According to r2SCAN+rVV10, ordered Ba₀.₅Sr₀.₅HfO₃ (Imm2) has a crystallographic density Dx of 8.02 g/cc, an energy above the lowest-energy combination of other phases of 14 meV per atom and a cohesion energy of 7.17 eV/atom.

According to r²SCAN, TlTaTe3 (P63/mmc) has a formation energy of -0.33 eV/atom.

At the r2SCAN+D4 level, P₄TeS₄ (P1) shows a volume per atom of 27.1 Å^3/atom.

At the r2SCAN+U level, LiMnFeO4 (Pmn21) shows a crystallographic density Dx of 4.42 g/cc.

At the PBE level, bcc Ca shows a crystallographic density Dx of 1.58 g/cc, a cohesion energy of 1.89 eV/atom and a total DOS at the Fermi energy of 1.76 per eV per atom. In the lab, Ca (Im-3m) shows a density of 1.52 g/cm³ (bcc, 753 K). In the lab, Ca (Fm-3m) shows a cohesive energy of 1.83 eV per atom.

At the r²SCAN level, ordered W₀.₅Mo₀.₅Ru (Pmm2) shows a formation energy of 0.09 eV/atom.

At the r2SCAN+rVV10 level, Tl₅YS₄ (R3m) shows a shear modulus of elasticity of 14 GPa and an E of 35.9 GPa.

According to r2SCAN+rVV10, defect chalcopyrite HgGa₂Se₄ has a volume per atom of 25.5 Å^3/atom.